Simulation summary

| Compound | Space group | Case | Functional | Mean atomic volume [Å³/atom] |
|---|---|---|---|---|
| Pt7Al | Fm-3m, cubic | at 6 gigapascals | PET-OMAD-S (machine-learned potential) | 14.4 |